## beta-Si<sub>3</sub>N<sub>4</sub>, Y replacing Si, charge 0, spin 1/2, about Cs symmetry, nucleus: N with 3 Si at 1.71 to 1.74 Å, 2.71 Å from the atom with the most spin, mean of 2 alike
DFT-HSE06 results
isotropic hyperfine parameter A<sub>iso</sub> of ¹⁴N: 0.87 MHz
b(¹⁴N) in A∥ = a + 2b: 1.77 MHz
¹⁴N quadrupole coupling constant e²qQ/h: -2.24 MHz
EFG asymmetry parameter η: 0.18
net spin within the atom's Voronoi cell: 0.027 electrons
s-projected spin magnetization within the atom's PAW sphere: 0.001 electrons